Simulation summary

formula & system & method & remark & result \\
\hline
rutile TiO2 with 1 Pb for Ti and 2 F for O in 8 formula units & lowest arrangement found, stress-free, space group Imm2 & GGA-PBEsol & not checked against measurements & lowest non-acoustic phonon frequency at the gamma point (24-atom cell, LO-TO splitting omitted) 56 cm^-1; highest optical phonon frequency at q = 0 (24-atom cell, no non-analytical correction) 831 cm^-1 \\
amorphous ternary oxide containing indium and zinc in a mole ratio of 1 to 3 & O atom (neighbours Zn at 1.97 Å (which has 4 O), Zn at 2.00 Å (4 O), Zn at 2.02 Å (5 O), In at 2.11 Å (6 O)), pristine structure from quench run 1 & r²SCAN & not checked against measurements; a learned potential made the glass & initial-state O 1s binding energy relative to the average for oxygen in the defect-free film 0.02 eV \\
SiMe3Cl adsorbed on bare α-quartz SiO2(0001), closed by siloxane bridges & 0.70 intact molecules per nm² & HSE06-D3//r2SCAN+rVV10 & not checked against measurements & binding energy to the surface (negative if bound) -0.45 eV \\
reaction of Mo(acac)2* with H* to form Mo(acac)* and Hacac* on the Mo(110) surface & Hacac: acetylacetone (enol), acac: acetylacetonate & RPBE//rev-vdW-DF2 & this method puts whole depositions too far uphill & ΔE$_{rxn}$ (species adsorbed separately) 0.92 eV \\